We ran PET-OMat-S (machine-learned potential) on trigonal Sn6CuPd5 (P-3m1) and found that its atomic volume is 20.5 Å3/atom.

When In3AlO6 (R3) (-1.6% biaxial strain in the (0001) plane) is calculated with LDA, the mean in-plane normal stress in the tension-positive convention is -6.508 GPa.